PBEsol gives the band of the bend of OH bonded to Hf and Si (mixed with the Si-O stretch of OH bonded to Si; bend of OH bonded to Si; 2 modes per cell) at the reacting site before the step Hf-O-H* + Zr(NMe2)4 → Hf-O-Zr(NMe2)3* + HNMe2 (earlier: HfCl4 binds at O-H and loses Cl as HCl, then H2O replaces the grafted group's Cl with OH, releasing HCl (three times)) on α-cristobalite SiO2(101) with 4.9 single silanols per nm² (1.6 nm² cell) (remark: not checked against measurements; rough, from few k-points) an IR intensity per cell summed over both in-plane directions of 430 km/mol.